Simulation summary

According to MACE-MPA-0 (machine-learned potential), VWGeSi3 (space group P4mm) has a bulk elastic modulus of 210 GPa.